Lu₂SiCl₂ in No. 12 by PBEsol+D3 => V/N 22.7 Å³ per atom
Eu₄Zn₇CuGa₈ in No. 121 by DFT-r2SCAN (remark: not the ground state) => V/N 19.0 Å³ per atom
SrPtZn in P4/nmm by r2SCAN+SOC => formation energy -0.72 eV per atom
Ca₄GeS₅(100) in No. 79, d_slab = 8.9 Å by DFT-r2SCAN => mean nearest-neighbour (NN) spacing 2.618 angstrom, z_max − z_min of the slab's atomic positions 8.040 angstrom, shortest nearest-neighbor distance 2.338 angstrom
Pb₄CdS₃Se₂(112̄0) in No. 160, d_slab = 8.3 Å by DFT-HSE06 => calculated energy band gap 2.17 eV
AgCuHgGeS₄ in No. 82, Cl-on-S substitution, substitution level 1/16 by MACE-MPA-0 (machine-learned potential) => ΔE_sub -0.28 eV
Hf₃TiSe₆Te₂ in No. 10, I-on-Se substitution (next to 3 Hf), substitution level 1/24 by r2SCAN+D3(BJ) => average DOS within approximately ±0.4 eV of the Fermi level 0.331 states/eV per atom
Ca₂RhN₂ in No. 139, neutral vacancy on the Ca sublattice, cell size N_atoms = 25 by PBEsol+DMFT => largest local d moment surviving at long times in the paramagnet 0.251 μ_B, maximum instantaneous local moment of a d shell 1.272 μ_B
Ir in No. 12, neutral N interstitial, 27-atom host supercell, chemical potentials taken from the elemental phases by r2SCAN+SOC (remark: doubtful: it includes the strain energy of another functional's geometry) => defect formation enthalpy ΔHf 3.17 eV
CaMg₅Sc₄ in No. 123, neutral Ca-on-Mg antisite (site 3 of 3), cell size N_atoms = 40 by OFR2 => average DOS within approximately ±0.4 eV of the Fermi level 1.036 states/eV per atom
TiTaN in No. 156, P-on-N substitution, substitution level 1/9 by mBEEF (remark: doubtful: it includes the strain energy of another functional's geometry) => ΔE_sub 3.35 eV
LaZnPS(112̄0) in No. 166, d_slab = 10.8 Å by DFT-r2SCAN => E_surf 0.53 J/m²